Calculated properties

r2SCAN+rVV10 run on Ba8 K2 O10 (No. 1), neutral point defect Va_O, O-rich finished: defect formation energy = 1.02 eV
r2SCAN meta-GGA run on In1 Na1 Pd3 Sn1 (No. 156), neutral point defect Va_Pd, Pd-rich finished: defect formation energy = 1.26 eV